| crystal | space group | case | functional | result |
|---|---|---|---|---|
| Te<sub>2</sub>Zr<sub>3</sub> | I4/mmm | under biaxial strain of +1.5% in the (001) plane | r2SCAN+D3(BJ) | density of states within about 0.2 eV of the Fermi level 0.429 states/eV per atom; energy relative to the unstrained cell 7.214 meV/atom; mean in-plane stress, positive in tension 3.019 GPa |
| Cs2KVCl6 | Fm-3m | - | PBEsol+DMFT | largest lasting moment of a d shell in the paramagnet 2.019 μB; largest instantaneous moment of a d shell 2.231 μB |